First-principles data

La<sub>2</sub>InGaO<sub>6</sub> in No. 14 by PBEsol → E<sub>mix</sub> (ref. LaInO<sub>3</sub> and LaGaO<sub>3</sub>, both Pnma) 14.52 meV/atom